DFT results

Compound, Symmetry, Theory, States at the Fermi level [per eV per atom]
Hf8Rh3Ag, P4/mmm, r2SCAN, 0.61
Ag1 Rh3 Y4, No. 123, r2SCAN, 0.53
Pt8 Y1, No. 139, r2SCAN, 1.07
Cr2PdPt5, Pbam, r2SCAN, 1.24
Ca3 Ni4 Y3, No. 38, r2SCAN, 0.71
ordered Ta0.5Nb0.5Au2, No. 65, r2SCAN, 0.58
ordered Mg7In0.5Ga0.5, No. 123, r2SCAN, 0.40
Sc3Ga3Al, C2/m, r2SCAN, 0.52
Ga5 Ir1 Sc2, No. 139, r2SCAN, 0.42
Rh1 Sb2 Sr3, No. 62, r2SCAN+rVV10, 0.40
Ge1 P2 Zr4, No. 63, r2SCAN, 0.32
Nb1 Te3, No. 63, r2SCAN+rVV10, 0.41
Ca2 Pt1 Rh1 Sn4, No. 38, r2SCAN, 0.36
Al5 Ga1 Zn6, No. 65, r2SCAN, 0.29
Y2PdAu, P4/mmm, r2SCAN, 0.65
C4 Ce8 O3, No. 12, r2SCAN, 0.96
Ti5CoAs2, I4/mcm, r2SCAN, 0.90
Sc2IrPt3Ge4, P-4m2, r2SCAN, 0.51
Ag1 Se8 Sn4, No. 166, r2SCAN+rVV10, 0.15
Al1 Sc7, No. 225, r2SCAN, 0.85
Ge3 Ir4 La2 Ni1, No. 115, r2SCAN, 0.49
Cu5Au6Zn, P2/m, r2SCAN, 0.29
Au1 Ge5 La8, No. 82, r2SCAN, 0.67
Au8In2Sn, Immm, r2SCAN, 0.28
Mn2 N8 Ni1 Sr8, No. 12, r2SCAN, 0.24
Sc2CoPt3Si4, P-4m2, r2SCAN, 0.43
B6 Ir9 Y2, No. 191, r2SCAN, 0.21
Ga2 Mn1 Zr6, No. 189, r2SCAN, 1.04
Ca3 Pd2 Pt1, No. 65, r2SCAN, 0.30
Ag1 Au2 Sn8, No. 12, r2SCAN, 0.42
ThCr2Si2-type PrCo2Si2, -, r2SCAN, 0.50
Ga2 Sc3 Zn9, No. 71, r2SCAN, 0.40